Calculated properties

[DFT-LDA] CaMgTl2Br3Cl3 (P1, No. 1) (remark: doubtful: it includes the strain energy of another functional's geometry): formation energy referenced to the R-3 phases of CaMgTl2Cl6 and CaMgTl2Br6 = -6.598 meV per atom
[DFT (r2SCAN)] double perovskite Ca3WO6: lowest zone-center optical phonon frequency (negative if imaginary) = 76.76 cm-1, one-third of the trace of the high-frequency dielectric tensor = 4.044, static refractive index n(0) averaged over directions = 2.011
[DFT (r2SCAN)] ZnHgTeSe (Cm, No. 8): avg. NN distance at the Zn site (4 neighbors) = 2.556 Å
[r2SCAN+D3(BJ)-ATM] Na2LiS3 (Cm): harmonic average of the effective mass of holes over crystal directions = 1.688 m_0
[HISS+SOC] Sr2Hf3O8 (C2/m), at 1.5 GPa: calculated band gap = 6.79 eV
[AM05] Cd3STe2 (Imm2), -3% biaxial strain in the (001) plane: total energy per atom referenced to zero strain = 7.632 meV per atom, average in-plane stress (tensile positive) = -1.372 GPa
[DFT (PBEsol)] Cs3K2AgSb2 (R-3m), -1.5% biaxial strain in the (0001) plane: lowest zone-center optical phonon frequency (negative if imaginary) = 37.48 cm-1
[DFT (PBEsol)] AuCNS (R3m, No. 160): lowest zone-center optical phonon frequency (negative if imaginary) = -67.59 cm-1, one-third of the trace of the high-frequency dielectric tensor = 5.410, static refractive index n(0) averaged over directions = 2.326
[DFT-LDA] SrH4O2BrCl (Cm, No. 8): isotropic shear modulus μ (Hill approximation) = 4.72 GPa, E_VRH = 13.16 GPa, maximum zone-centre vibrational frequency of the computational cell = 3365 cm-1, polycrystalline Poisson's ratio ν (Hill average) = 0.393, polycrystalline longitudinal elastic wave velocity vl = 3.124 km/s, polycrystalline transverse sound velocity = 1.311 km/s
[hybrid DFT (HSE06)] Nb3Mo3CuAl (R3, No. 146): D(E) averaged from about 0.2 eV below to about 0.2 eV above EF = 0.757 states/eV per atom
[HSE06+D3(BJ)] AuYTe2 (R3m, No. 160): lowest zone-center optical phonon frequency (negative if imaginary) = 20.60 cm-1
[HISS] Ba2Ga4Te3Se5 (Pm, No. 6): isotropic shear modulus μ (Hill approximation) = 15.97 GPa, E_VRH = 40.16 GPa, maximum zone-centre vibrational frequency of the computational cell = 283.7 cm-1, polycrystalline Poisson's ratio ν (Hill average) = 0.257, polycrystalline longitudinal elastic wave velocity vl = 3.128 km/s, polycrystalline transverse sound velocity = 1.788 km/s